{"formula": "Al(Me-amd)(CH3) adsorbed on Al/Cu-terminated η2-CuAl(001) (axes b < c < a)", "case": "Me-amd: N,N'-dimethylacetamidinate", "xc": "optB88-vdW//rev-vdW-DF2", "remark": "the same calculation in rev-vdW-DF2 missed its lab check", "E_form using solid Al and CH4, NH3 and H2 gases as references [eV]": 1.51}
{"formula": "atomic H on NbSi2(10-12), Si termination, precovered by 11.7 H per nm²", "case": "1.53 nm² cell", "xc": "rev-vdW-DF2", "remark": "this method missed its lab check on clean surfaces", "formation energy relative to H2(g) [eV]": 0.07, "ΔE_ads relative to the clean surface (positive = weaker adsorption) [eV]": 0.52}
{"formula": "RhAl", "sg": "#221", "case": "neutral rhodium vacancy defect (Vac_Rh), rich limits set by the pure elements or spontaneous vacancies, ignoring other compounds", "xc": "RPBE on r2SCAN geometries", "remark": "not checked against measurements", "defect formation energy (Rh-rich) [eV]": 1.59, "defect formation energy (Al-rich) [eV]": 0.00}
{"formula": "SiHCl2 adsorbed on Si-terminated MnP-type RhSi(011) (axes b < a < c) precovered with 4.4 PF3 per nm²", "case": "1.58 nm² cell", "xc": "r2SCAN+rVV10//rev-vdW-DF2", "remark": "the same calculation in rev-vdW-DF2 missed its lab check on clean surfaces", "E_f [HCl(g)/SiH4(g)/H2(g) reference] [eV]": -2.04}
{"formula": "CH3CH(CH3)NCH on the Ni/Si-terminated NiSi(010) surface (b < a < c setting)", "xc": "rev-vdW-DF2", "remark": "this method missed its lab check", "E_f [CH4(g)/NH3(g)/H2(g) reference] [eV]": 2.33}
{"formula": "molecule of O2 occupying an interstice in an amorphous oxide of In and Zn in the atomic ratio 2:1", "case": "at a site beside a void where it rests at charge 0 as a triplet O2 molecule, with O bonded to Zn at 2.45 Å, and O bonded to In at 2.59 Å, Fermi level at the conduction band minimum, against O2 gas", "xc": "HSE06 (relaxed in HSE06)", "remark": "a learned potential made the glass; not checked against measurements, and a related check on crystals missed; without dispersion; one site in one model", "ΔEf (charge -2) [eV]": 1.11}
{"formula": "interstitial Si near the interface of HfO2/SiO2 on Si(001)", "case": "1.3 Å into the amorphous HfO2 from interface 2, the first interface of SiO2 with HfO2, bonded to 1 Hf + 3 O at charge +2, bonded to 3 O + 1 Si at charge 0, Fermi level at the VBM of Si, against Si", "xc": "HISS", "remark": "one site in one model; not checked against measurements", "ΔEf, charge state 0 [eV]": 2.84}
{"formula": "Rh(CH2CHCHCH)Cp adsorbed on Rh(100)", "xc": "optB88-vdW//rev-vdW-DF2", "remark": "the same calculation in rev-vdW-DF2 missed its lab check; an adsorbate's ring lies on the surface, and has nearly left its metal", "formation energy relative to Rh(s), CH4(g) and H2(g) [eV]": 7.24}